Calculated properties

InN$_4$Sc$_2$Y (space group I4/mmm, tetragonal) (ε_[110] = -3%, uniaxial) was studied in DFT-PBE, where its lowest q = 0 optical phonon frequency ν$_{opt}$ (minus sign if imaginary) equals -70.44 1/cm.
rock salt indium mononitride was studied in PBE+D3 (remark: doubtful), where its density of states within about 0.2 eV of the Fermi energy equals 0.011 states/eV per atom.
Within DFT-PBEsol, ScAlN2 (space group P4/mmm) is found to have an a-axis length of 3.037 angstrom, a lattice constant c of 4.315 angstrom, a mass density of 4.171 g/cm³ and a mean nearest-neighbour distance of 2.147 angstrom.
Within AM05, δ-niobium(III) nitride is found to have a density of states within about 0.2 eV of the Fermi energy of 0.501 states/eV per atom.
Within SCAN, strontium tin oxide (space group Pm-3m, cubic) (with the lattice vectors of SrTiO$_3$) (remark: without LO-TO splitting) is found to have an ω$_{max}$(Γ) of 851 1/cm.
CGe$_2$NbSi$_2$ (space group P3m1, trigonal) was studied in DFT-PBEsol, where its density of states within about 0.2 eV of the Fermi energy equals 0.411 states/eV per atom.
HfO$_4$V (space group P-42$_1$m, tetragonal) (+1% biaxial strain parallel to (001)) was studied in DFT-PBEsol, where its density of states within about 0.4 eV of the Fermi energy equals 0.363 states/eV per atom, its spin polarization near the Fermi level equals 95.69 %, its largest local spin magnetic moment μ$_{spin}$ equals 0.983 μ_B, its strain energy per atom equals 2.515 meV per atom and its half-trace of the in-plane stress tensor (compression negative) equals 3.774 GPa.
Within WC, AgCo$_3$ (space group P-6m2, hexagonal) is found to have a total magnetic moment per atom of 1.21 μB per atom.
OsPt2Ni (space group P4/mmm) was studied in DFT-PBEsol, where its compression modulus equals 310 GPa.
Within DFT (LDA), CdZnSn2O6 (space group R3) (+0.75% biaxial strain in the (10-10) plane) is found to have a strain energy per atom of 0.778 meV per atom and a half-trace of the in-plane stress tensor (compression negative) of 1.663 GPa.
TaZn$_3$ (space group Pm-3m, cubic) was studied in DFT-r2SCAN, where its density of states within about 0.2 eV of the Fermi energy equals 0.299 states/eV per atom and its Fermi velocity averaged over the Fermi surface equals 6.157 10⁵ m/s.
C$_2$SiTa (space group R3m, rhombohedral) was studied in DFT-PBEsol, where its density of states within about 0.2 eV of the Fermi energy equals 0.386 states/eV per atom and its Fermi velocity averaged over the Fermi surface equals 3.715 10⁵ m/s.